Simulation summary

Q: What does r2SCAN+rVV10 give for P42/mnm TaO2(100) on P-62m TaN(10-10)?
A: The work of separation is 4.42 J/m², the shortest distance across is 2.14 Å and the contact potential is -0.557 eV.

Task: estimate the r2SCAN+rVV10 result for Im-3m Li(100) on Fd-3m LuRh2(100), fit 3.
Answer: work of separation 2.42 J/m², shortest distance across 2.57 Å and contact potential -1.41 eV

Q: What does r2SCAN+rVV10 give for cubic Cu$_2$O(111) on an orthorhombic CaH$_2$(001) substrate?
A: The work of separation is 1.38 J/m², the shortest distance across is 1.50 Å and the interface dipole is 1.64 eV.

Task: estimate the r2SCAN+rVV10 result for orthorhombic NbB(001) on a monoclinic MoTe$_2$(001) substrate.
Answer: work of separation 1.23 J/m², shortest distance across 2.72 Å and contact potential -1.27 eV

Task: estimate the r2SCAN+rVV10 result for cubic NbC(100) on a monoclinic Ca$_3$WO$_6$(010) substrate, coincidence cell 2 (remark: this method failed a lab check: work of separation).
Answer: work of separation 1.59 J/m²

Task: estimate the r2SCAN+rVV10 result for cubic NbN(100) on a tetragonal MgSb$_2$O$_6$(100) substrate (remark: this method failed a lab check: work of separation).
Answer: work of separation 2.85 J/m²

Q: What does r2SCAN+rVV10 give for tetragonal HfSiS(001) on a cubic Si(100) substrate (remark: this method failed a lab check: work of separation)?
A: The work of separation is 0.764 J/m².

Task: estimate the r2SCAN+rVV10 result for TiN(001) on top of CaF$_2$(110) (fluorite type) (remark: this method failed a lab check: a work of adhesion's change between two substrates).
Answer: work of separation 0.840 J/m², work of adhesion (at most twice the metal's surface energy) 0.843 J/m² and contact angle 122 degrees

Q: What does r2SCAN+rVV10 give for tetragonal BaMoO$_4$(001) on a cubic BaSnO$_3$(100) substrate?
A: The work of separation is 1.15 J/m², the shortest distance across is 2.24 Å and the interface dipole is -1.04 eV.

Task: estimate the r2SCAN+rVV10 result for cubic Rh$_2$P(110) on a tetragonal V$_3$S(110) substrate.
Answer: work of separation 3.21 J/m², shortest distance across 2.24 Å and contact potential 1.29 eV

Task: estimate the r2SCAN+rVV10 result for tetragonal Co$_2$B(101) on a cubic CdS(110) substrate (remark: this method failed a lab check: work of separation).
Answer: work of separation 1.48 J/m²

Task: estimate the r2SCAN+rVV10 result for tetragonal SrAu$_2$O$_4$(100) on a hexagonal AlN(10$\bar{1}$0) substrate.
Answer: work of separation 2.83 J/m², shortest distance across 1.51 Å and interface dipole 1.03 eV

Q: What does r2SCAN+rVV10 give for tetragonal BiOCl(001) on a tetragonal BiOI(001) substrate?
A: The work of separation is 0.335 J/m², the shortest distance across is 3.84 Å and the interface dipole is 0.335 eV.

Q: What does r2SCAN+rVV10 give for tetragonal ZnIn$_2$Se$_4$(100) on a cubic Si(110) substrate, coincidence cell 2?
A: The work of separation is 1.36 J/m², the shortest distance across is 2.27 Å and the interface dipole is 0.558 eV.

Q: What does r2SCAN+rVV10 give for P6/mmm ThNi2(10-11) on Fm-3m Cu(100), fit 3?
A: The work of separation is 3.16 J/m², the shortest distance across is 2.37 Å and the contact potential is -1.26 eV.

Q: What does r2SCAN+rVV10 give for tetragonal Ca$_4$P$_2$O(101) on a cubic BaSnO$_3$(100) substrate, coincidence cell 3?
A: The work of separation is 2.34 J/m², the shortest distance across is 2.32 Å and the interface dipole is -1.46 eV.

Q: What does r2SCAN+rVV10 give for Ta(110) on top of Sr-terminated SrZrO$_3$(101) (orthorhombic perovskite type) (remark: this method failed a lab check: a work of adhesion's change between two substrates)?
A: The work of separation is 1.43 J/m², the work of adhesion (at most twice the metal's surface energy) is 1.43 J/m² and the contact angle is 120 degrees.

Task: estimate the r2SCAN+rVV10 result for cubic Al(100) on a cubic CoAl$_2$O$_4$(100) substrate, coincidence cell 2 (remark: this method failed a lab check: work of separation).
Answer: work of separation 2.13 J/m²

Q: What does r2SCAN+rVV10 give for orthorhombic SrTa$_2$O$_6$(101) on a trigonal SnS$_2$(0001) substrate?
A: The work of separation is 0.324 J/m², the shortest distance across is 2.95 Å and the interface dipole is -0.376 eV.

Task: estimate the r2SCAN+rVV10 result for monoclinic HfS$_3$(001) on a tetragonal Zr$_3$GeO$_8$(001) substrate.
Answer: work of separation 0.370 J/m², shortest distance across 3.12 Å and interface dipole -0.463 eV

Task: estimate the r2SCAN+rVV10 result for tetragonal MnAl(001) on a cubic Au(100) substrate, coincidence cell 3.
Answer: work of separation 3.82 J/m², shortest distance across 2.74 Å and contact potential -1.46 eV

Q: What does r2SCAN+rVV10 give for monoclinic Gd$_3$BiO$_3$(20$\bar{1}$) on a cubic Ge(111) substrate, coincidence cell 2?
A: The work of separation is 2.10 J/m², the shortest distance across is 2.63 Å and the interface dipole is -0.674 eV.

Task: estimate the r2SCAN+rVV10 result for hexagonal Mg(10$\bar{1}$1) on a cubic TiPtGe(110) substrate (remark: this method failed a lab check: work of separation).
Answer: work of separation 2.38 J/m²

Q: What does r2SCAN+rVV10 give for R-3m PtCoO2(01-12) on Im-3 IrAs3(110) (remark: this method failed a lab check: work of separation)?
A: The work of separation is 1.53 J/m².